Computed values

At the r²SCAN+D3(BJ) level, ZnSn5O6 (Pmm2) (+2% uniaxial strain along [010]) shows a d_max from Zn to its first coordination shell of 2.042 Å and a mean transverse normal strain of -0.861 %.
According to GGA-PBE, ZnNaHCl2 (Pmmm) (at 10 GPa) has a d_max from Zn to its first coordination shell of 1.638 Å and a volumetric strain of -15.94 %.
At the GGA-PBEsol level, MgZn2O3 (Cmc21) (-1% uniaxial strain along [010]) shows a d_max from Zn to its first coordination shell of 1.986 Å and a mean transverse normal strain of 0.359 %.
At the GGA-PBEsol level, Au7Zn (P2/m) (-0.75% uniaxial strain along [010]) shows a d_max from Zn to its first coordination shell of 2.898 Å and a mean transverse normal strain of 0.318 %.
At the GGA-PBEsol level, Zn6AuNi5 (Pmmm) (+0.5% uniaxial strain along [100]) shows a d_max from Zn to its first coordination shell of 2.874 Å and a mean transverse normal strain of -0.193 %.
At the GGA-PBE level, ZnPtCa2 (Amm2) (-1.6% uniaxial strain along [010]) shows a d_max from Zn to its first coordination shell of 2.587 Å and a mean transverse normal strain of 0.504 %.
According to GGA-PBE, orthorhombic ZnGeN2 (Pna2_1) (-1.2% biaxial strain in the (001) plane) has a d_max from Zn to its first coordination shell of 2.059 Å and a perpendicular strain ε⊥ along the (001) normal of 0.557 %.
According to r²SCAN, Zn7S6Se (Imm2) has a d_max from Zn to its first coordination shell of 2.439 Å.
According to GGA-PBEsol, ZnCd2S2Se (Imm2) (+2% uniaxial strain along [100]) has a d_max from Zn to its first coordination shell of 2.469 Å and a mean transverse normal strain of -0.687 %.
At the LDA level, ZnCdMg6Se8 (Cmmm) shows a d_max from Zn to its first coordination shell of 2.690 Å.
At the GGA-PBEsol level, Zn2CdO3 (Imm2) shows a d_max from Zn to its first coordination shell of 1.980 Å.
At the r²SCAN level, ordered Mg0.2Zn0.8O (C2/m) (-1% biaxial strain in the (001) plane) shows a d_max from Zn to its first coordination shell of 2.161 Å and a perpendicular strain ε⊥ along the (001) normal of 0.987 %.
At the GGA-PBEsol level, ZnHgPI (Pmm2) shows a d_max from Zn to its first coordination shell of 2.320 Å.
According to GGA-PBEsol, ordered Mg0.5Zn0.5O (Cm) (+0.5% biaxial strain in the (010) plane) has a d_max from Zn to its first coordination shell of 2.001 Å and a perpendicular strain ε⊥ along the (010) normal of -0.527 %.
According to GGA-PBE, Zn2Mg2TeSe3 (Fmm2) (-0.75% biaxial strain in the (001) plane) has a d_max from Zn to its first coordination shell of 2.650 Å and a perpendicular strain ε⊥ along the (001) normal of 0.897 %.
At the PBE+D3(BJ) level, ZnSnO2 (Pm) (at 6 GPa) shows a d_max from Zn to its first coordination shell of 2.100 Å and a volumetric strain of -8.541 %.